First-principles data

Crystal & Case & Functional & Remark & Result \\
\hline
cubic LuPd(110) on top of silica(100) [P4$_1$2$_1$2] & - & r2SCAN+rVV10 & - & shortest interfacial contact distance 2.11 Å \\
GdSi on Ge(110) & - & r2SCAN & - & interface energy per unit area -0.34 J/m² \\
Y substituting for Ni at the NiSi(100)/Si(111) interface & impurity sheet density 0.65×10¹⁴ cm⁻² & r2SCAN & another sort of site lies lower; an idealized interface; this method failed its lab check & dopant-induced shift of the electron Schottky barrier 0.01 eV \\
SiGe$_3$ channel with a B$_{0.5}$Ti$_{0.5}$O$_{1.07}$N$_{0.46}$ dielectric & - & dielectric-dependent PBE0 & a learned potential made the glass; this method failed its lab check & theoretical insulator band gap 4.067 eV \\
fcc palladium(100) on top of orthorhombic bismuth metasilicate (110) & - & r2SCAN+rVV10 & - & shortest interfacial contact distance 2.16 Å; interface dipole Δ 1.10 eV \\
P63/mmc MnAs(10-10) on Pm-3m ThRh3(100) & - & r2SCAN+rVV10 & - & work of separation W$_{sep}$ 3.24 J/m²; shortest interfacial contact distance 2.31 Å; contact potential V$_c$ 0.05 eV \\
F-43m YNiSb(110) on Im-3 IrAs3(110) & - & r2SCAN+rVV10 & - & work of separation W$_{sep}$ 2.37 J/m²; shortest interfacial contact distance 2.29 Å; interface dipole Δ -0.85 eV \\
yttrium orthosilicate (−111) (X2 oxyorthosilicate structure)–platinum(111) interface & - & r2SCAN+rVV10 & - & equilibrium interfacial distance d$_0$ 2.10 Å \\
B20 PdGa(110) on top of cubic TmAu(110) & - & r2SCAN+rVV10 & - & work of separation W$_{sep}$ 3.00 J/m²; shortest interfacial contact distance 2.65 Å; contact potential V$_c$ 0.96 eV \\
hexagonal InGaO$_3$(11-20) on top of orthorhombic silicon diselenide (010) & - & r2SCAN+rVV10 with HSE06 band edges & - & hole barrier from InGaO$_3$ into SiSe$_2$ -0.33 eV; electron barrier from SiSe$_2$ into InGaO$_3$ 0.31 eV \\
largely disordered Lu$_3$Ta on top of hafnium oxide, with 2 interfacial O atoms per nm² & - & r2SCAN with HSE06 band edges & a learned potential made the glass; doubtful & Schottky barrier Φ$_p$ 4.595 eV \\
TiPt$_3$/3C-SiC(100) contact & - & r2SCAN with HSE06 band edges & this method failed its lab check & Schottky barrier Φ$_n$ 0.87 eV; Schottky barrier Φ$_p$ 1.35 eV \\
Ti in place of W at the interface of WSi2(110) on Si(001) & 0.56×10¹⁴ per cm² & r2SCAN & another sort of site lies lower; an idealized interface; this method failed its lab check & interface segregation energy with respect to a bulk-like site in WSi$_2$ -0.11 eV; dopant-induced shift of the electron Schottky barrier -0.02 eV \\
PdSn$_3$/SiGe(110) contact & - & r2SCAN & - & interface energy per unit area 0.63 J/m² \\
β-(Al$_x$Ga$_{1-x}$)$_2$O$_3$ (x = 0.625)–β-(Al$_x$Ga$_{1-x}$)$_2$O$_3$ (x = 0.125) heterointerface, coherently strained to (−201)-oriented β-Al$_{0.25}$Ga$_{1.75}$O$_3$ & - & a dielectric-dependent hybrid with spin–orbit coupling & this method failed a lab check: barrier for holes & hole barrier from β-Al$_{1.25}$Ga$_{0.75}$O$_3$ into β-Al$_{0.25}$Ga$_{1.75}$O$_3$ -0.262 eV \\
SnSb2Te4 on Bi2Se3 & - & r2SCAN+rVV10 & unreliable, as it has next to no gap & interface binding energy 15.95 meV/Å^2; interlayer distance d 3.404 Å; interface dipole Δ -0.70 eV \\
Ca-ended calcium stannate (010) (orthorhombic perovskite structure)–hafnium(0001) interface & - & r2SCAN+rVV10 & - & equilibrium interfacial distance d$_0$ 2.34 Å \\
cubic tantalum carbide (100) on top of tetragonal titanium trialuminide (001) & - & r2SCAN+rVV10 & - & work of separation W$_{sep}$ 2.74 J/m²; shortest interfacial contact distance 2.18 Å; contact potential V$_c$ -0.69 eV \\
Ga on InGaP2(110) & - & r2SCAN with HSE06 band edges & this method failed a lab check: a barrier's change between two contacts on one III–V crystal; this method failed a lab check: a barrier's change between two nitrides or other such compounds on Si or Ge & Schottky barrier Φ$_n$ 0.99 eV; Schottky barrier Φ$_p$ 0.75 eV \\
europium disilicide/silicon(100) contact, with interfacial P & - & r2SCAN & - & interface energy per unit area 0.94 J/m² \\
tantalum(V) nitride (011) (pseudobrookite structure)–cobalt(0001) interface & - & r2SCAN+rVV10 & this method failed its lab check & work of separation W$_{sep}$ 2.09 J/m²; interfacial work of adhesion (bounded above by 2γ of the metal) 2.09 J/m²; equilibrium contact angle 100 deg \\
P42/mnm Bi2MgO6(110) on P4mm BaTiO3(110) & - & r2SCAN+rVV10 & - & work of separation W$_{sep}$ 1.51 J/m²; shortest interfacial contact distance 2.10 Å; interface dipole Δ 1.49 eV \\
MAX-phase Ti$_2$AlN(0001) on top of chalcopyrite zinc tin antimonide (110) & - & r2SCAN+rVV10 & - & shortest interfacial contact distance 2.64 Å; interface dipole Δ 0.44 eV \\
Fm-3m YSb(100) on P63/mmc BaNiO3(11-20) & - & r2SCAN+rVV10 & - & shortest interfacial contact distance 2.11 Å; interface dipole Δ -0.33 eV \\
bilayer with hafnium disulfide on top of titanium nitride bromide & - & HSE06 with r2SCAN's spin-orbit shift & - & theoretical bandgap of TiNBr 1.597 eV; theoretical bandgap of HfS$_2$ 2.007 eV \\
tetragonal copper indium sulfide (110) on top of tetragonal copper aluminum diselenide (110), fit 2 & - & r2SCAN+rVV10 with HSE06 band edges & - & hole barrier from CuInS$_2$ into CuAlSe$_2$ 0.00 eV \\
cubic hafnium oxide (110) on top of zinc-blende aluminum antimonide (110) & - & r2SCAN+rVV10 & - & work of separation W$_{sep}$ 1.32 J/m²; shortest interfacial contact distance 1.76 Å; interface dipole Δ -2.56 eV \\
Al$_{0.6875}$Ga$_{0.3125}$As$_{0.125}$P$_{0.875}$–In$_x$Al$_{1-x}$P (x = 0.0625) heterointerface, coherently strained to (001)-oriented In$_{0.0625}$Al$_{0.9375}$P & - & HSE06 with spin–orbit coupling & - & electron barrier from Al$_{0.6875}$Ga$_{0.3125}$As$_{0.125}$P$_{0.875}$ into In$_{0.0625}$Al$_{0.9375}$P -0.160 eV; hole barrier from Al$_{0.6875}$Ga$_{0.3125}$As$_{0.125}$P$_{0.875}$ into In$_{0.0625}$Al$_{0.9375}$P 0.238 eV; theoretical bandgap of Al$_{0.6875}$Ga$_{0.3125}$As$_{0.125}$P$_{0.875}$ 2.150 eV; theoretical bandgap of In$_{0.0625}$Al$_{0.9375}$P 2.228 eV \\
F-43m InP(100) on F-43m GaAs(100), fit 2 & - & r2SCAN+rVV10 & - & hole barrier from InP into GaAs -0.36 eV \\
scandium monoselenide/gallium phosphide (100) contact & - & r2SCAN with HSE06 band edges & this method failed its lab check & Schottky barrier Φ$_n$ 0.92 eV; Schottky barrier Φ$_p$ 1.31 eV \\
substitutional S on the C site at the Mo(110)/4H-SiC(0001) interface & impurity sheet density 1.22×10¹⁴ cm⁻² & HSE06 & a lone dopant may differ; an idealized interface; the same calculation in r2SCAN failed its lab check on Si and Ge & ΔE(X_C, 4H-SiC bulk) vs. main interface site 4.09 eV; layer-resolved impurity energy, C-substitutional, atomic layer 4 of 4H-SiC, with the main interface site set to zero 1.83 eV; E(X_C, second atomic layer, 4H-SiC) − E(main interface site) 0.00 eV \\
I-42d AgAlSe2(101) on I-42d AgInS2(101) & - & r2SCAN+rVV10 & - & ideal work of separation 1.16 J/m²; shortest interfacial contact distance 2.26 Å; interface dipole Δ 0.21 eV \\